Simulation summary

Crystal	Space group	Functional	Volumetric mass density [g/cc]	Energy above the convex hull of competing phases [meV per atom]	Atomization energy per atom [eV/atom]	N(EF) [per eV per atom]
Li2B	Immm	r2SCAN	0.99	83	3.20	0.26